DFT results

Within DFT-PBEsol, Ge substituting for Nb (8-fold site) in MgTiNb2O8 (space group C2) (1 in 4) is found to have a net spin magnetization integrated over the cell of 1 μB and a highest spin magnetic moment among all atomic sites of 0.163 μB. The neutral yttrium vacancy (VY) in monoclinic Y₂ZrO₅ (space group C2/c, monoclinic) (supercell of 32 atoms) was studied in optPBE-vdW, where its net spin magnetization integrated over the cell equals 3.001 μB and its highest spin magnetic moment among all atomic sites equals 0.708 μB. Within DFT-r2SCAN, a manganese dopant on a magnesium site (MnMg) (3-fold site) in low-pressure magnesium boron nitride (substitution level 1/24) is found to have a net spin magnetization integrated over the cell of 5 μB and a highest spin magnetic moment among all atomic sites of 4.035 μB. Within DFT-r2SCAN, an aluminum dopant on a germanium site (AlGe) in rhombohedral NiIn₂GeO₆ (space group R3, rhombohedral) (substitution level 1/4) is found to have a net spin magnetization integrated over the cell of 7 μB and a highest spin magnetic moment among all atomic sites of 1.671 μB. Within DFT-r2SCAN, a nitrogen dopant on an oxygen site (NO) (next to 1 Ti) in monoclinic potassium dititanate (K₂Ti₂O₅) (space group C2/m, monoclinic) (substitution level 1/20) is found to have a net spin magnetization integrated over the cell of 1 μB and a highest spin magnetic moment among all atomic sites of 0.640 μB. A magnesium dopant on a tin site (MgSn) in orthorhombic calcium orthostannate (Ca₂SnO₄) (space group Pbam, orthorhombic) (substitution level 1/4) was studied in DFT-r2SCAN, where its net spin magnetization integrated over the cell equals 2 μB and its highest spin magnetic moment among all atomic sites equals 0.437 μB. A rhenium dopant on a tantalum site (ReTa) in tetragonal zinc tantalate (ZnTa₂O₆) (space group P4₂/mnm, tetragonal) (substitution level 1/8) was studied in OFR2, where its net spin magnetization integrated over the cell equals 1.999 μB and its highest spin magnetic moment among all atomic sites equals 1.496 μB. A neutral Nb vacancy in NbCrPt6 (space group P4/mmm) (32-atom cell) was studied in DFT-PBEsol (remark: doubtful), where its net spin magnetization integrated over the cell equals 11.54 μB.